DFT results

At the r2SCAN level, orthorhombic Ga2AlB2N5 (Imm2) (shear strain of +1.8% between the [010] and [001] directions) shows an E_onset (α = 10 μm⁻¹) of 4.948 eV, a reflectivity R(λ = 589 nm) of 15.03 %, a RI at 589 nm of 2.267, an Im(ñ) at 589 nm of 0.000, a RI at 193 nm of 2.794 and an Im(ñ) at 193 nm of 0.494.
At the r²SCAN+rVV10 level, orthorhombic C3H3BrO2 (Cmc21) (under 1 GPa pressure) shows an E_onset (α = 10 μm⁻¹) of 3.229 eV, a reflectivity R(λ = 589 nm) of 11.30 %, a RI at 589 nm of 2.013, an Im(ñ) at 589 nm of 0.000, a RI at 193 nm of 1.704 and an Im(ñ) at 193 nm of 0.930.